{"compound": "Zr2Ru3Sb2", "space_group": "R3m", "method": "DFT-r2SCAN", "mean electron effective mass [electron masses]": 2.80}
{"compound": "C2H10ClN2O2P", "space_group": "P21", "method": "r2SCAN+rVV10", "mean electron effective mass [electron masses]": 1.50}